compound  functional  Si-Si distance in the transition state (breaking bond) [Å]  magnitude of the transition state's imaginary frequency (rigid slab) [cm-1]  net Bader charge on the adsorbate in the transition state [e]  zero-point correction to the forward barrier [eV]
reaction SiH3SiH2* → SiH3* + SiH2* on Mo/Si-terminated tetragonal MoSi2(110)  rev-vdW-DF2  3.42  179  -0.46  -0.02
Si₃H₈(a) → SiH₃SiH₂(a) + SiH₃(a), NiSi(111), Ni/Si termination  rev-vdW-DF2  2.61  129  -0.12  -0.07
decomposition of surface-bound SiH₃SiH₂SiH₂ to surface-bound SiH₃SiH₂ and SiH₂ on silicon-terminated tetragonal WSi₂(112)  rev-vdW-DF2  2.41  97  0.01  -0.02